Ca<sub>6</sub>PdBi<sub>2</sub>, (10-10)-oriented film, about 7 Å thick (on the ordered crystal's own axes), with Mg for the outermost Ca by DFT-r2SCAN → density of states within about 0.2 eV of the Fermi energy 0.597 states/eV per atom
(010)-oriented Y<sub>6</sub>AsSe<sub>5</sub> surface in C2/m, 6.0 Å film by HSE12s → theoretical band gap E<sub>g</sub> 0.00 eV
corundum-type vanadium sesquioxide in R-3c by vdW-DF → density of states within about 0.2 eV of the Fermi energy 0.787 states/eV per atom, spin polarization ratio near the Fermi energy 95.08 %, maximum local spin moment 1.878 Bohr magnetons; vs experimental value: ordered moment 1.2 μB (for V)
ZrV<sub>3</sub>C<sub>4</sub> in R-3m, neutral vacant vanadium site (Va<sub>V</sub>) (site 1 of 2), 32-atom cell, from the pure elements by r2SCAN+SOC → E<sub>f</sub> 6.00 eV
Li2CaHfF8 in I-4, neutral H interstitial, 24-atom cell by MS1 → M<sub>tot</sub> per cell 1 Bohr magnetons
ZrNb<sub>3</sub>C<sub>3</sub> in R3m, neutral vacant Nb site (Va<sub>Nb</sub>) (site 3 of 3), 28-atom cell by DFT-r2SCAN → mean outward relaxation of the nearest neighbours around the defect 0.063 angstrom, displacement d<sub>max</sub> of the most displaced host atom 0.136 angstrom
Au<sub>4</sub>In<sub>4</sub>Bi<sub>3</sub>Sb in Cm, neutral antisite In on the Au sublattice (In<sub>Au</sub>) (next to 5 In and 3 Sb), 36-atom cell, from the pure elements by DFT-PBEsol (remark: doubtful) → E<sub>f</sub> 0.82 eV
(110)-oriented RbCuC<sub>2</sub> surface in P4/mmm, 9.5 Å film by DFT-r2SCAN → theoretical band gap E<sub>g</sub> 1.96 eV
In4Bi3Sb in I4mm by DFT-PBEsol → density 8.690 g/cm^3, mean nearest-neighbour (NN) spacing 3.063 angstrom, unit-cell edge length a 6.878 angstrom, unit-cell parameter c 9.760 angstrom, avg. distance from Bi to its 4 NNs 3.103 angstrom, avg. distance from Sb to its 4 NNs 3.040 angstrom
InAl<sub>3</sub>AsP<sub>3</sub> in Pmm2 by PET-OMat-S (machine-learned potential) → atomic volume 22.8 Å³ per atom
Li2SnF6 in C2/m by DFT-r2SCAN → unit-cell edge length a 4.914 angstrom, b-axis lattice constant 8.496 angstrom, unit-cell parameter c 4.552 angstrom, density 4.309 g/cm^3, mean nearest-neighbour (NN) spacing 1.988 angstrom, avg. distance from Sn to its 6 NNs 1.987 angstrom
V<sub>5</sub>Cr<sub>4</sub> in I4/mmm by DFT-HSE06 → theoretical band gap E<sub>g</sub> 0.00 eV
Zr<sub>3</sub>Pd<sub>5</sub> in P4/mmm by r2SCAN-L (remark: doubtful: it includes the strain energy of another functional's geometry) → formation enthalpy -0.70 eV/atom
LaPdNi<sub>4</sub> in Cmmm by WC → density of states within about 0.4 eV of the Fermi energy 1.261 states/eV per atom, spin polarization ratio near the Fermi energy -29.13 %, maximum local spin moment 0.318 Bohr magnetons
copper molybdate-III, Al dopant on a Cu site (Al<sub>Cu</sub>), 1 in 4 by Hartree-Fock (remark: not the ground state) → M<sub>tot</sub> per cell 2 Bohr magnetons, maximum local spin moment 0.945 Bohr magnetons
spinel Mg<sub>2</sub>VO<sub>4</sub>, Au dopant on a Mg site (Au<sub>Mg</sub>), 1 in 8 by rVV10 → density of states within about 0.4 eV of the Fermi energy 0.331 states/eV per atom, spin polarization ratio near the Fermi energy 93.83 %, M<sub>tot</sub> per cell 3.001 Bohr magnetons, maximum local spin moment 0.728 Bohr magnetons
wurtzite BeO in P6_3mc, No. 186, Ag at the Be position, 1 in every 18 substituted by PBEsol+D3(BJ) → theoretical largest energy gap near the Fermi level 4.620 eV, theoretical ε(lowest unoccupied) − ε(highest occupied) 0.000 eV; vs experimental value: undoped BeO (P63mc): band gap 10.6 eV
Co<sub>2</sub>HfSi<sub>2</sub> in I4/mmm, In dopant on a Si site (In<sub>Si</sub>), 1 in 10 by DFT-PBEsol → density of states within about 0.4 eV of the Fermi energy 0.590 states/eV per atom
(001)-oriented ordered Si<sub>0.5</sub>Sn<sub>0.5</sub> surface in P4<sub>3</sub>22, 8.9 Å film, hydrogen-capped by DFT-PBEsol → theoretical band gap E<sub>g</sub> 1.26 eV
Mg3Sc4Ru in P4/mmm, (110) surface, 11.4 Å film by DFT-r2SCAN → mean nearest-neighbour (NN) spacing 2.965 angstrom, separation of the film's two opposite outermost atomic planes 9.209 angstrom, minimum atomic pair distance r<sub>min</sub> 2.597 angstrom
SrAu<sub>6</sub>Ga<sub>4</sub> in P-6m2 by DFT-HSE06 → density of states within about 0.4 eV of the Fermi energy 0.292 states/eV per atom
TaPt in P4/nmm, (110) surface, 14.2 Å film by DFT-PBEsol (remark: doubtful) → density of states within about 0.2 eV of the Fermi energy 0.643 states/eV per atom
Co4AsSb3 in Pmm2 by DFT (LDA) → density of states within about 0.4 eV of the Fermi energy 0.737 states/eV per atom
wurtzite gallium arsenide in P6<sub>3</sub>mc, Sb dopant on an As site (Sb<sub>As</sub>), 1 in 24 by DFT (LDA) (remark: doubtful: it includes the strain energy of another functional's geometry) → energy of substitution 0.60 eV